| Crystal | Case | Method | Remark | Mean initial-state O 1s binding-energy shift (relative to the same atoms without the defect) [eV] |
|---|---|---|---|---|
| amorphous InGaZnO4 (a-InGaZnO4) | 13 O atoms (those within 4 Å of the defect) at an O vacancy holding one H (charge -1; as H on metal; the missing O was bonded to 2 In, 1 Ga and 1 Zn; nearest metals Zn at 1.6 Å, Ga at 2.2 Å, In at 2.4 Å, Ga at 3.1 Å and In at 3.3 Å) | DFT (r2SCAN) | not checked against measurements; a learned potential made the glass; metals trap two of the electrons, and in HSE06 such forms are almost never as stable as charge +1; without the cell's charged background, about 0.2 eV higher per unit of positive charge | 0.09 |